Crystal & System & Method & Remark & net areal density of Hf atoms added per cycle at 400 °C [atoms/nm²] & net areal density of Si atoms added per cycle at 400 °C [atoms/nm²] \\
\hline
HfSi growth by thermal ALD from sequential pulses of HfCl$_{4}$ and SiH$_{3}$Cl on Si-terminated HfSi(210) (indexed with b < c < a) & doses: 10 Pa for 2 s then 100 Pa for 10 s, with 5 s purges & a mean-field microkinetic model on r2SCAN+rVV10//rev-vdW-DF2 (worse than guessing on published processes) & this model missed its lab check; some by-products' volatility is assumed; no growth of HfSi; that may be false, as this functional puts deposition too far uphill & 0.00 & 0.00 \\